Simulation summary

At the r²SCAN+rVV10 level, BaCdCu2O4 (space group Cmmm) (remark: doubtful: the cell and its end members may not have kept one structure) shows an enthalpy of mixing ΔH_mix from the Cmmm end members BaCu3O4 and BaCd3O4 of 94.54 meV atom⁻¹.